Task: estimate the r2SCAN+rVV10 result for La$_2$RuC [Immm].
Answer: exfoliation energy 67.9 meV/Å², exfoliation energy 248 meV/atom, layer states at Fermi level 0.87 per eV per atom, layer work function 3.12 eV and layer thickness between outermost nuclei 3.46 Å

Task: estimate the r2SCAN with HSE06 band edges result for Al on Mg's site in MgIn2S4 [Fd-3m] (in the growth that favours it most).
Answer: formation energy with Fermi level in mid gap -0.46 eV

Task: estimate the r2SCAN with HSE06 band edges result for $\mathrm{Be_{Al}}$ in Rh2O3(II)-type Al$_2$O$_3$ (at the chemical potential limit most favorable to the defect) (remark: further charges may be stable).
Answer: formation energy with Fermi level in mid gap 2.23 eV

Task: estimate the r2SCAN+rVV10 result for a (100)-oriented ordered In$_{0.25}$Ga$_{0.75}$As surface [P$\bar{4}$3m] (top layer half a plane of Ga, then 2 As, from the bulk band edges).
Answer: electron affinity 4.3 eV

Task: estimate the r2SCAN result for the (001) surface of CaAu4Si2 [Cmmm] (ending in half a plane of CaAu2 over Au2Si2).
Answer: surface energy 1.0 J/m²

Q: What does r2SCAN give for a (10$\bar{1}$1)-oriented Ti$_6$Pb$_2$O surface [P$\bar{3}$m1] (top layer Pb, then Ti)?
A: The work function is 3.8 eV.

Q: What does r2SCAN with HSE06 band edges give for $\mathrm{Mg_{i}}$ in brannerite-type MgV$_2$O$_6$ (remark: further charges may be stable)?
A: The zero phonon line (hole capture at charge +1) is 2.81 eV, the relaxation energy (hole capture at charge +1) is 0.44 eV, the mean phonon energy (hole capture at charge +1) is 92 meV, the lower bound on the Huang Rhys factor (hole capture at charge +1) is 4.8, the classical barrier to nonradiative capture (hole capture at charge +1) is 3.19 eV and the emission peak if radiative (hole capture at charge +1) is 2.37 eV.

Q: What does r2SCAN give for the (0001) surface of Co3Ru [P-6m2] (ending in Co over Co and Co)?
A: The work function is 4.7 eV.